Computed values

magnesium mercury zinc telluride (Mg$_{3}$Hg$_{2}$ZnTe$_{6}$) (Cm), with the lattice vectors of Cd$_{3}$Hg$_{2}$ZnTe$_{6}$ | r2SCAN | electron effective mass: 0.12 electron masses